Formula	Symmetry	System	Theory	Electron work function [eV]
LaIrSn3	-	film with its surfaces parallel to the (100) planes, ~10 Å thick, indexed on the ordered crystal's axes, outermost Sn replaced by Cd	HSE12	3.7
Ba5Sr4 (100)	I4/mmm, No. 139	21.5 Å thin film	r2SCAN+SOC	2.4